monoclinic IPr₃S₈Si₂ in C2/c, No. 15 by HSE06 => high-frequency dielectric constant 5.58, refraction index 2.36, optical birefringence 0.036, reflectance in the transparent region below the gap 0.164, electronic dipole polarizability 49.6 Å³ per formula unit
monoclinic Al₁₀Ba₃O₂₀Pd in C2/m, No. 12, holes by r2SCAN with spin–orbit coupling => Seebeck coefficient (1e+18 cm⁻³ doping, 600 K) 713 μV K⁻¹, Seebeck coefficient (1e+19 cm⁻³ doping, 600 K) 514 μV K⁻¹, Seebeck coefficient (1e+20 cm⁻³ doping, 600 K) 314 μV K⁻¹, Seebeck coefficient (1e+21 cm⁻³ doping, 600 K) 101 μV K⁻¹
tetragonal AgAl₄GaS₈ in P4̄2m, No. 111 by r2SCAN (remark: signs depend on the cell's orientation) => electronic contribution to the electro-optic coefficient r63 1.05 pm/V, electronic contribution to the electro-optic coefficient r41 1.01 pm/V
tetragonal Fe₃Se₄V in P4̄, No. 81, temperature: 600 K by r2SCAN => lattice contribution to the thermal conductivity 2.5 W m⁻¹ K⁻¹, isotopically pure κph 2.5 W m⁻¹ K⁻¹, lattice thermal conductivity κL for 100 nm grains 1.7 W m⁻¹ K⁻¹, lattice thermal diffusivity αL 1.4 mm²/s, volumetric specific heat at constant volume 1.86 MJ/(m³ K), anharmonic phonon linewidth as a percentage of phonon frequency (weighted by heat capacity) 2.5